| Compound | Space group | Method | Remark | Result |
|---|---|---|---|---|
| C18H14O2Se2 | P-1 | rVV10 | - | lowest ω_opt(Γ) (< 0 if imaginary) 43.36 cm^-1 |
| La4SbSe2Si | Imma | SevenNet-0 (machine-learned potential) | - | lowest ω_opt(Γ) (< 0 if imaginary) 44.72 cm^-1 |
| Co2La2Mg | Cmmm | SevenNet-l3i5 (machine-learned potential) | - | lowest ω_opt(Γ) (< 0 if imaginary) 46.46 cm^-1 |
| Br6Cs2Po | Fm-3m | GGA-PBEsol | - | lowest ω_opt(Γ) (< 0 if imaginary) 24.07 cm^-1; relative permittivity ε_r (electronic contribution, averaged over directions) 4.054; mean long-wavelength refractive index 2.013; birefringence n_∥ − n_⊥ relative to the optic axis 0.000 |
| La3MgO | Pm-3m | GGA-PBEsol | - | lowest ω_opt(Γ) (< 0 if imaginary) 76.06 cm^-1 |
| ordered GaTe0.5Se0.25S0.25 | R3m | PET-OMAD-S+D3(BJ) (machine-learned potential) | - | lowest ω_opt(Γ) (< 0 if imaginary) 26.16 cm^-1 |
| CdO6SeSr2 | Fm-3m | SevenNet-0 (machine-learned potential) | - | lowest ω_opt(Γ) (< 0 if imaginary) -153.0 cm^-1 |
| GaHf6NSc | P3m1 | PET-OMat-S (machine-learned potential) | - | lowest ω_opt(Γ) (< 0 if imaginary) 54.13 cm^-1 |
| LaWO4 | I41/a | PET-OMat-S (machine-learned potential) | - | lowest ω_opt(Γ) (< 0 if imaginary) -38.74 cm^-1 |
| Mn3Ga | Pmm2 | GGA-PBEsol | doubtful | lowest ω_opt(Γ) (< 0 if imaginary) 120.9 cm^-1 |
| CLaRu2Si2Y | Cm | PET-OMat-S (machine-learned potential) | - | lowest ω_opt(Γ) (< 0 if imaginary) 123.8 cm^-1 |
| NbPt6Sn | P4/mmm | GGA-PBEsol | - | lowest ω_opt(Γ) (< 0 if imaginary) 60.13 cm^-1 |